DFT results

crystal & case & functional & remark & infrared intensity (per cell, summed over both in-plane directions) [km/mol] \\
\hline
otherwise H-passivated Si(001)-(2×1) surface & band of the bend of SiH bonded to Cl and two Si (mixed with the wag of SiH2 bonded to two Si; the lower in wavenumber of 2 such; one mode per cell) at the reacting site before the step Cl* + H* → HCl(g) (with one atom from each of two neighbouring top atoms that aren't dimerised (SiH-Cl and SiH-H); each site atom also has an outer H), A_cell = 2.4 nm² & PBEsol & not checked against measurements; rough, from few k-points & 47 \\